DFT results

| compound | system | theory | remark | energy difference from the polar Pca2_1 film, E − E_film(Pca2_1) [meV per formula unit] |
|---|---|---|---|---|
| monoclinic P21/c ZrO2 doped with 6.25% Si on the cation sites | coherent with the (001) plane of the polar phase at -1% biaxial strain, in its own most stable orientation, one SQS supercell (Zr30Si2O64) | DFT-LDA | not checked against measurements; the monoclinic phase is strongly distorted | -15.6 |
| P21/c ZrO2 with 3.12% of the cations replaced by Ba, charge-balanced by O vacancies at 1.56% site concentration | coherent with the (001) plane of the polar phase at -2% biaxial strain, in its own most stable orientation, one SQS supercell (Zr31BaO63) | r²SCAN+rVV10 | not checked against measurements | -12.7 |
| P21/c HfO2 with 3.12% of the cations replaced by Sr, charge-balanced by O vacancies at 1.56% site concentration | coherent with the (001) plane of the polar phase at +3% biaxial strain, in its own most stable orientation, one SQS supercell (Hf31SrO63) | r²SCAN+rVV10 | not checked against measurements | -95.3 |
| orthorhombic HfO2 (space group Pbca, antipolar) | epitaxially strained to the (011) plane of the polar phase at +1% biaxial strain, in its own lowest-energy orientation | DFT (PBEsol) | not checked against measurements | -11.9 |
| monoclinic P21/c HfO2 doped with 6.25% Ce on the cation sites | coherent with the (001) plane of the polar phase at -1% biaxial strain, in its own most stable orientation, one SQS supercell (Hf30Ce2O64) | HSE06 on r²SCAN+rVV10 geometries | not checked against measurements | -41.8 |
| polar orthorhombic (Pca21) ZrO2 with Ti on 6.25% of the cation sites | clamped to the polar phase's (001) plane at +1% biaxial strain, in its own lowest orientation, one quasi-random Zr30Ti2O64 cell | DFT-LDA | not checked against measurements | -3.9 |
| P21/c Hf0.5Zr0.5O2 with 6.25% of the cations replaced by Gd, charge-balanced by O vacancies at 1.56% site concentration | coherent with the (001) plane of the polar phase at -3% biaxial strain, in its own most stable orientation, one SQS supercell (Hf15Zr15Gd2O63) | DFT-LDA | not checked against measurements | -8.6 |
| polar Pca2₁ ZrO2 containing Mg on 3.12% of cation sites together with compensating O-site vacancies on 1.56% of O sites | coherent with the (111) plane of the polar phase at +1% biaxial strain, in its own most stable orientation, one SQS supercell (Zr31MgO63) | r2SCAN meta-GGA | not checked against measurements | 0.0 |
| P21/c Hf0.5Zr0.5O2 with 6.25% of the cations replaced by La, charge-balanced by O vacancies at 1.56% site concentration | coherent with the (111) plane of the polar phase at -3% biaxial strain, in its own most stable orientation, one SQS supercell (Hf15Zr15La2O63) | r²SCAN+rVV10 | not checked against measurements | 29.1 |
| Ce-doped orthorhombic Pbcn Hf0.5Zr0.5O2 with 6.25% of cation sites doped | coherent with the (001) plane of the polar phase at -2% biaxial strain, in its own most stable orientation, one SQS supercell (Hf15Zr15Ce2O64) | r²SCAN+rVV10 | not checked against measurements | 52.1 |
| tetragonal (P42/nmc) HfO2:Ba with Ba at a cation-site fraction of 3.12% and compensating V_O at an O-site fraction of 1.56% | coherent with the (001) plane of the polar phase at -1% biaxial strain, in its own most stable orientation, one SQS supercell (Hf31BaO63) | r²SCAN+rVV10 | this method missed its lab check; the tetragonal cell is distorted, and is tetragonal only on average | 70.5 |
| antipolar orthorhombic (Pbca) ZrO2 doped with 6.25 cat.% Ce | coherent with the (111) plane of the polar phase at 0% biaxial strain, in its own most stable orientation, one SQS supercell (Zr30Ce2O64) | DFT (PBEsol) | not checked against measurements | -6.7 |
| tetragonal (P42/nmc) Hf0.5Zr0.5O2 with Si on 6.25% of the cation sites | clamped to the polar phase's (001) plane at -3% biaxial strain, in its own lowest orientation, one quasi-random Hf15Zr15Si2O64 cell | r²SCAN+rVV10 | this method missed its lab check; the tetragonal cell is distorted, and is tetragonal only on average | -51.7 |
| tetragonal (P42/nmc) HfO2:Al with Al at a cation-site fraction of 6.25% and compensating V_O at an O-site fraction of 1.56% | coherent with the (001) plane of the polar phase at -3% biaxial strain, in its own most stable orientation, one SQS supercell (Hf30Al2O63) | r2SCAN meta-GGA | the same calculation in r2SCAN+rVV10 missed its lab check; the tetragonal cell is distorted, and is tetragonal only on average | -3.8 |
| tetragonal (P42/nmc) Hf0.5Zr0.5O2:Ca with Ca at a cation-site fraction of 3.12% and compensating V_O at an O-site fraction of 1.56% | coherent with the (001) plane of the polar phase at -2% biaxial strain, in its own most stable orientation, one SQS supercell (Zr16Hf15CaO63) | HSE06 on r²SCAN+rVV10 geometries | the same calculation in r2SCAN+rVV10 missed its lab check | 27.5 |
| tetragonal ZrO2 (P42/nmc) | epitaxially strained to the (111) plane of the polar phase at -3% biaxial strain, in its own lowest-energy orientation | r²SCAN+rVV10 | this method missed its lab check; the tetragonal cell is distorted, and is tetragonal only on average | -32.5 |
| polar orthorhombic (Pca21) ZrO2 with Y on 6.25% of the cation sites and compensating vacancies on 1.56% of the O sites | clamped to the polar phase's (001) plane at 0% biaxial strain, in its own lowest orientation, one quasi-random Zr30Y2O63 cell | r2SCAN meta-GGA | not checked against measurements | 0.0 |
| tetragonal (P42/nmc) ZrO2:Sc with Sc at a cation-site fraction of 6.25% and compensating V_O at an O-site fraction of 1.56% | coherent with the (111) plane of the polar phase at +3% biaxial strain, in its own most stable orientation, one SQS supercell (Zr30Sc2O63) | DFT-LDA | the same calculation in r2SCAN+rVV10 missed its lab check; the polar phase is strongly distorted; the tetragonal cell is distorted, and is tetragonal only on average | -18.2 |
| tetragonal (P42/nmc) Hf0.5Zr0.5O2 with Sc on 6.25% of the cation sites and compensating vacancies on 1.56% of the O sites | clamped to the polar phase's (001) plane at -1% biaxial strain, in its own lowest orientation, one quasi-random Hf15Zr15Sc2O63 cell | HSE06 on r²SCAN+rVV10 geometries | the same calculation in r2SCAN+rVV10 missed its lab check | 35.4 |
| Ti-substituted Hf0.5Zr0.5O2 with the tetragonal P42/nmc structure and an Ti cation fraction of 6.25% | coherent with the (111) plane of the polar phase at -2% biaxial strain, in its own most stable orientation, one SQS supercell (Hf15Zr15Ti2O64) | DFT (PBEsol) | the same calculation in r2SCAN+rVV10 missed its lab check; the tetragonal cell is distorted, and is tetragonal only on average | -1.3 |
| Ca-doped antipolar orthorhombic Pbca ZrO2 with 3.12% Ca on the cation sites and 1.56% charge-compensating O vacancies on the O sites | coherent with the (111) plane of the polar phase at 0% biaxial strain, in its own most stable orientation, one SQS supercell (Zr31CaO63) | DFT (PBEsol) | not checked against measurements | -8.6 |
| tetragonal (P42/nmc) ZrO2:Sr with Sr at a cation-site fraction of 3.12% and compensating V_O at an O-site fraction of 1.56% | coherent with the (001) plane of the polar phase at 0% biaxial strain, in its own most stable orientation, one SQS supercell (Zr31SrO63) | HSE06 on r²SCAN+rVV10 geometries | the same calculation in r2SCAN+rVV10 missed its lab check | 28.8 |
| monoclinic (P21/c) ZrO2 with Al on 6.25% of the cation sites and compensating vacancies on 1.56% of the O sites | clamped to the polar phase's (111) plane at +2% biaxial strain, in its own lowest orientation, one quasi-random Zr30Al2O63 cell | r2SCAN meta-GGA | not checked against measurements; the polar phase is strongly distorted | 10.6 |
| m-Hf0.5Zr0.5O2 (P21/c) | coherent with the (001) plane of the polar phase at +1% biaxial strain, in its own most stable orientation, one SQS supercell (Hf16Zr16O64) | r²SCAN+rVV10 | not checked against measurements | -37.9 |
| Y,Nb co-doped antipolar orthorhombic Pbca ZrO2 with 6.25% Y and 6.25% Nb on the cation sites | coherent with the (001) plane of the polar phase at -2% biaxial strain, in its own most stable orientation, one SQS supercell (Zr28Y2Nb2O64) | DFT-LDA | not checked against measurements | -42.0 |
| polar Pca2₁ ZrO2 containing Gd on 6.25% of cation sites together with compensating O-site vacancies on 1.56% of O sites | coherent with the (001) plane of the polar phase at -3% biaxial strain, in its own most stable orientation, one SQS supercell (Zr30Gd2O63) | r²SCAN+rVV10 | not checked against measurements | -58.1 |
| monoclinic (P21/c) Hf0.5Zr0.5O2 with Ga on 6.25% of the cation sites and compensating vacancies on 1.56% of the O sites | clamped to the polar phase's (001) plane at -1% biaxial strain, in its own lowest orientation, one quasi-random Hf15Zr15Ga2O63 cell | DFT (PBEsol) | not checked against measurements | -40.8 |
| non-polar orthorhombic (Pbcn) HfO2 with Si on 6.25% of the cation sites | clamped to the polar phase's (001) plane at -3% biaxial strain, in its own lowest orientation, one quasi-random Hf30Si2O64 cell | r²SCAN+rVV10 | not checked against measurements | -38.8 |
| antipolar orthorhombic (Pbca) Hf0.5Zr0.5O2 with Y on 6.25% of the cation sites and compensating vacancies on 1.56% of the O sites | clamped to the polar phase's (111) plane at 0% biaxial strain, in its own lowest orientation, one quasi-random Hf15Zr15Y2O63 cell | HSE06 on r²SCAN+rVV10 geometries | not checked against measurements | -6.6 |
| antipolar orthorhombic (Pbca) Hf0.5Zr0.5O2 doped with 6.25 cat.% Ge | coherent with the (001) plane of the polar phase at +1% biaxial strain, in its own most stable orientation, one SQS supercell (Hf15Zr15Ge2O64) | DFT (PBEsol) | not checked against measurements | 20.4 |
| polar Pca2₁ HfO2 containing Mg on 3.12% of cation sites together with compensating O-site vacancies on 1.56% of O sites | coherent with the (111) plane of the polar phase at 0% biaxial strain, in its own most stable orientation, one SQS supercell (Hf31MgO63) | DFT-LDA | not checked against measurements | 0.0 |